Computed values

PBE+D3(BJ) gives the (101̄0) surface of Li₂HCl (R3̄m) (4.8 Å thick film) an E_vac − E_CBM of 1.53 eV. rigid-ion Morse (force field) predicts that Ba₂SrSn₃O₉ (P3̄m1) has an elastic stiffness c44 of 89.81 GPa and a highest Γ-point phonon frequency of the simulation cell of 808.4 cm^-1. PET-MAD-S 1.6 (machine-learned potential) predicts that a scandium-on-zirconium substitution (Sc(Zr)) (site 1 of 2) in ZrSiC₂ (P3m1) (1 of 8 replaced) has a substitution energy of 0.59 eV. LDA gives the (010) surface of CaC2-II (C2/c) (8.2 Å film) (remark: doubtful: it includes the strain energy of another functional's geometry) a γ_surf of 1.09 J/m². PBEsol predicts that Ta3Mo2 (Fmmm) has an average volume per atom of 16.6 Å3/atom. r2SCAN predicts that a neutral vacancy on the copper sublattice (V(Cu)) (next to 4 Al, 2 Cu and 6 Ni) in Ni₃Cu₃Al₂ (P4̄m2) (32 atoms per supercell, pure elements as reference) (remark: doubtful: it includes the strain energy of another functional's geometry) has a defect formation enthalpy ΔHf of 1.27 eV. HSEsol predicts that a slab model of the (100) surface of Ru₂GeSi (around 10 angstroms thick, outermost germanium swapped out for lead) (remark: doubtful: this k-mesh is coarse for a metal) has a WF of 4.16 eV. RPBE predicts that the (010) surface of bismuth selenide iodide (BiSeI) (Pnma) (6.3 Å thick film) has a computed band gap Eg of 1.21 eV. Measurements on bulk BiSeI (Pnma) find an optical gap of 1.3 eV (light polarised E parallel to c).